DFT results

Within r2SCAN+rVV10, a Co monomer on Mo(110) (remark: functionals disagree on its spin) is found to have a closest Mo separation at the diffusion saddle point (lowest-barrier hop) of 2.40 Å, a height above the topmost atom of the clean surface at the saddle point of the lowest-barrier hop of 1.92 Å, a q_Bader(TS), lowest-barrier hop of -0.16 e and an adatom local spin magnetic moment, magnitude, by Hirshfeld analysis at the saddle of the minimum-barrier hop of 2.02 Bohr magnetons.